Calculated properties

Task: estimate the GLLB-SC result for potassium platinum carbide (K₂PtC₂) in P3̄m1 (+2% biaxial strain in the (0001) plane) (remark: doubtful: the differences between the cells may be largely numerical noise or rounding).
Answer: electron effective mass 0.36 mₑ